* CoFeAlSe4 (P4122): r²SCAN mean Bader charge (Co) 0.64 e, mean Bader charge (Fe) 0.95 e, mean Bader charge (Al) 2.22 e, mean Bader charge (Se) -0.95 e